Within r²SCAN ΔSCF, the In_{Sn}-Y_{Sn} complex in romarchite (SnO) (charge 0, atom: Y with 4 O at 2.21 to 2.22 Å, part of the defect) (remark: such values missed their lab check, which had only other elements; less sure, as charge may have moved towards the hole) is found to have an Y 3d core-level binding energy shift relative to substitutional Y on the Sn site in charge state +1 of -0.30 eV and a final-state component of the Y 3d CLS (vs. Y_Sn with q = +1) of -0.04 eV.
Within PBEsol ΔSCF on r²SCAN geometries, the Y_{Hf}-Y_{Zr} complex in ordered Hf0.5Zr0.5O2 (space group Pc) (polar orthorhombic phase, Hf and Zr in alternate (001) planes, charge 0, atom: Y with 8 O at 2.15 to 3.03 Å, part of the defect) (remark: such values missed their lab check, which had only other elements) is found to have an Y 3d core-level binding energy shift relative to substitutional Y on the Hf site in charge state -1 of 0.12 eV.
The Y_{Al}-V_{Al} complex in alpha-Al2O3 (charge -3, atom: Y with 7 O at 1.98 to 2.84 Å, part of the defect) was studied in r²SCAN ΔSCF (remark: such values missed their lab check, which had only other elements), where its Y 3d core-level binding energy shift relative to substitutional Y on the Al site in charge state 0 equals -1.25 eV, its initial-state Y 3d binding-energy shift with respect to the Y_Al defect with charge 0 equals -1.30 eV and its final-state component of the Y 3d CLS (vs. Y_Al with q = 0) equals 0.05 eV.
Within HSE06 ΔSCF on r²SCAN geometries, the Hf_{Zr}-Y_{Zr} complex in baddeleyite (ZrO2) (charge -1, atom: Y with 7 O at 2.17 to 2.35 Å, part of the defect) (remark: such values missed their lab check, which had only other elements) is found to have an Y 3d core-level binding energy shift relative to substitutional Y on the Zr site in charge state -1 of 0.02 eV.
The Hf_{Y}-V_{O} complex in cubic Y2O3 (charge -1, on the Y site with 6 O at 2.25 to 2.33 Å, atom: Y with 5 O at 2.26 to 2.33 Å, 2.3 Å from the defect) was studied in r²SCAN ΔSCF (remark: such values missed their lab check, which had only other elements; less sure, as charge may have moved towards the hole), where its Y 3d core-level shift relative to the same site in the perfect crystal equals -0.99 eV, its Y 3d XPS chemical shift vs. the mean of all yttrium sites in the defect-free crystal equals -0.91 eV and its core-hole screening component of the yttrium 3d XPS chemical shift vs. the same crystallographic site in the defect-free crystal equals -0.86 eV.